Computed values

1. Ba2LaIrO6 [C2/m], -0.5% (001) biaxial strain: PBEsol magnetic moment 0.20 μB/atom
2. Y4Sb3S [Pmm2], +0.5% (100) biaxial strain: MACE-MPA-0 (machine-learned potential) energy relative to the unstrained cell 0.488 meV/atom, mean in-plane stress, positive in tension 0.531 GPa
3. VMoB2 [Cc]: r2SCAN density of states within about 0.4 eV of the Fermi level 0.433 states/eV per atom, energy relative to the Amm2 order 15.83 meV/atom
4. FePtNiSi3 [Pmm2]: r2SCAN formation energy -0.19 eV/atom